First-principles data

GeSiN2O (space group #8), -1.5% biaxial strain in the (001) plane, other dimensions held by PBE+D3(BJ) => elastic strain energy 5.577 meV/atom, mean biaxial stress (tension positive) -4.338 GPa
orthorhombic ZnGeN2 (space group Pna21), -0.5% biaxial strain in the (100) plane by PBE => elastic strain energy 0.772 meV/atom, mean biaxial stress (tension positive) -1.728 GPa
ordered Mg0.25Zn0.75S (space group #156), +1.5% biaxial strain in the (0001) plane, other dimensions held by r2SCAN+D3(BJ) => elastic strain energy 4.842 meV/atom, mean biaxial stress (tension positive) 2.504 GPa
hafnium silicate (HfSiO4) (space group #65), -2% biaxial strain in the (001) plane by PBE => elastic strain energy 12.46 meV/atom, mean biaxial stress (tension positive) -9.581 GPa
ordered Ta2.5Nb2.5Ge3 (space group #8), +1.2% shear strain between [010] and [100] by PET-OMat-S (machine-learned potential) => elastic strain energy 0.980 meV/atom, shear component of the stress tensor 1.548 GPa
Cu6TaVSe8 (space group #115), +2% biaxial strain in the (001) plane by MACE-MPA-0 (machine-learned potential) => elastic strain energy 4.177 meV/atom, mean biaxial stress (tension positive) 1.407 GPa
MgIr2O4 (space group #227), +2% biaxial strain in the (001) plane by PET-OMAD-S (machine-learned potential) => elastic strain energy 5.736 meV/atom, mean biaxial stress (tension positive) 4.078 GPa
HfSnSe2Te2 (space group #6), +2.4% biaxial strain in the (100) plane, other dimensions held by rev-vdW-DF2 => elastic strain energy 9.429 meV/atom, mean biaxial stress (tension positive) 2.052 GPa
Ba3ZrTi2O9 (space group Pmm2), +1% uniaxial strain along [001] by PBEsol => elastic strain energy 0.519 meV/atom, σ (uniaxial, tension positive) 1.478 GPa
Ta2O5 (space group Pmm2), +1.6% uniaxial strain along [010], other dimensions held by PET-OMat-S+D3(BJ) (machine-learned potential) => elastic strain energy 2.674 meV/atom, σ (uniaxial, tension positive) 4.098 GPa
boron nitride (BN) (space group #187), -1.6% biaxial strain in the (0001) plane by rev-vdW-DF2 => elastic strain energy 16.32 meV/atom, mean biaxial stress (tension positive) -18.87 GPa
wurtzite CdS (space group P63mc), +2% biaxial strain in the (0001) plane by Stillinger-Weber (force field) => elastic strain energy 8.309 meV/atom, mean biaxial stress (tension positive) 2.605 GPa
ZrPtS2Se2 (space group C2/m), -0.5% biaxial strain in the (100) plane by CHGNet 0.3.0+D3(BJ) (machine-learned potential) => elastic strain energy 0.206 meV/atom, mean biaxial stress (tension positive) -0.280 GPa
Hf4NbN5 (space group I4/mmm), +1.2% biaxial strain in the (100) plane by PET-OMat-S (machine-learned potential) => elastic strain energy 4.536 meV/atom, mean biaxial stress (tension positive) 5.255 GPa
ordered Zr0.5Ti0.5O2 (space group #11), -0.75% biaxial strain in the (100) plane by PBE => elastic strain energy 1.322 meV/atom, mean biaxial stress (tension positive) -2.439 GPa
Mg2CdZnO4 (space group P4/mmm), +2% biaxial strain in the (110) plane by MACE-MPA-0 (machine-learned potential) => elastic strain energy 7.187 meV/atom, mean biaxial stress (tension positive) 5.141 GPa
HfNbN2 (space group #12), +2.4% uniaxial strain along [100] by PET-OMat-S (machine-learned potential) => elastic strain energy 7.126 meV/atom, σ (uniaxial, tension positive) 8.229 GPa
W2Mo2Se5Te3 (space group #156), +3.6% shear strain between [11-20] and [1-100] by PBE+D3(BJ) => elastic strain energy 6.006 meV/atom, shear component of the stress tensor 2.495 GPa
ordered ZnSe0.5S0.5 (space group #115), +2% biaxial strain in the (001) plane by Stillinger-Weber (force field) => elastic strain energy 5.297 meV/atom, mean biaxial stress (tension positive) 1.962 GPa
3R-WS2 (space group R3m), +2% biaxial strain in the (10-10) plane by optB88-vdW => elastic strain energy 6.425 meV/atom, mean biaxial stress (tension positive) 2.674 GPa
Ag3CuIn2Sn2 (space group #6), +1.6% biaxial strain in the (100) plane by PET-OMat-S (machine-learned potential) => elastic strain energy 1.082 meV/atom, mean biaxial stress (tension positive) 0.526 GPa
SiO2 (space group C2/c), -2.25% uniaxial strain along [100], other dimensions held by Tersoff (force field) => elastic strain energy 3.270 meV/atom, σ (uniaxial, tension positive) -2.947 GPa
ordered GaTe0.5Se0.5 (space group #160), -1.2% biaxial strain in the (0001) plane by PET-OMAD-S+D3(BJ) (machine-learned potential) => elastic strain energy 2.218 meV/atom, mean biaxial stress (tension positive) -1.207 GPa
strontium nitride chloride (Sr2NCl) (space group #166), +2% biaxial strain in the (0001) plane, other dimensions held by PBEsol => elastic strain energy 6.944 meV/atom, mean biaxial stress (tension positive) 2.472 GPa